Li on Zn's site in MgZnSe2 (Pna21) was studied in r²SCAN+rVV10 with HSE06 band edges (remark: further charges may be stable), where its acceptor ionization energy (0/-1) equals 0.55 eV and its Ec − ε(0/-1) equals 2.58 eV.

Within hybrid DFT (HSE06), an In vacancy defect in Li2In2SiSe6 (#9) (Wyckoff site 4a, x = 0.34, y = 0.07, z = 0.01) (remark: further charges may be stable) is found to have an ε(-1/-3) − Ev of 1.90 eV and an Ec − ε(-1/-3) of 0.56 eV.

A substitutional Cl impurity at the O site in triclinic disilver dimolybdate (2i site at (0.17, 0.05, 0.67)) was studied in hybrid DFT (HSE06), where its ε(+1/0) − Ev equals 2.06 eV and its donor ionization energy (+1/0) equals 1.03 eV.

Within r²SCAN+rVV10 with HSE06 band edges, a substitutional Nd impurity at the Cu site in CuGa2AsTe2 (#119) (remark: further charges may be stable; 4f levels left out) is found to have an ε(+2/+1) − Ev of 0.60 eV, an Ec − ε(+2/+1) of 0.34 eV, an ε(+1/0) − Ev of 0.65 eV and a donor ionization energy (+1/0) of 0.29 eV.

A substitutional Sn impurity at the In site in potassium tetrabromoindate (#52) was studied in r²SCAN+rVV10 with HSE06 band edges, where its ε(+1/0) − Ev equals 2.24 eV, its donor ionization energy (+1/0) equals 1.86 eV, its acceptor ionization energy (0/-1) equals 2.54 eV and its Ec − ε(0/-1) equals 1.56 eV.

An O vacancy defect in InGa3O6 (#2) (2i site at (0.24, 0.32, 0.4)) was studied in hybrid DFT (HSE06) (remark: further charges may be stable), where its ε(+2/0) − Ev equals 2.67 eV and its Ec − ε(+2/0) equals 1.09 eV.

A substitutional F impurity at the S site in LaPS4 (#142) (Wyckoff position 32g (0.1, 0.11, 0.0)) was studied in DD-RSH-CAM, where its ε(+1/-1) − Ev equals 2.37 eV and its Ec − ε(+1/-1) equals 1.73 eV.

A pair made of a substitutional Zr impurity at the Hf site and a substitutional Ba impurity at the Hf site in monoclinic hafnium(IV) oxide was studied in hybrid DFT (HSE06) (remark: the host may rearrange around Ba_Hf–Zr_Hf(+1); a lower state of Ba_Hf–Zr_Hf(+1) may be missing; the host may rearrange around Ba_Hf–Zr_Hf(0)), where its ε(+1/0) − Ev equals 0.65 eV and its donor ionization energy (+1/0) equals 5.03 eV.

A substitutional In impurity at the Cd site in CdZnSe2 (#160) was studied in r²SCAN+rVV10 with HSE06 band edges, where its ε(+1/0) − Ev equals 1.71 eV and its donor ionization energy (+1/0) equals 0.02 eV.

A La vacancy defect in Ba2LaAg5S6 (#12) was studied in r²SCAN with HSE06 band edges (remark: further charges may be stable), where its ε(+1/-3) − Ev equals 0.55 eV and its Ec − ε(+1/-3) equals 1.70 eV.

A pair made of interstitial H and a substitutional C impurity at the Si site in zinc blende SiGe (ordered alloy) was studied in hybrid DFT (HSE06) (remark: C_Si–H_i(-1) can rearrange into a lower defect; C_Si–H_i can rearrange into a lower defect), where its acceptor ionization energy (0/-1) equals 0.85 eV and its Ec − ε(0/-1) equals 0.24 eV.

Within r²SCAN with HSE06 band edges, a Sb vacancy defect in gudmundite (FeSbS) (remark: further charges may be stable) is found to have an ε(+2/0) − Ev of 0.52 eV, an Ec − ε(+2/0) of 0.79 eV, an acceptor ionization energy (0/-1) of 0.66 eV, an Ec − ε(0/-1) of 0.66 eV, an ε(-1/-2) − Ev of 0.88 eV and an Ec − ε(-1/-2) of 0.44 eV.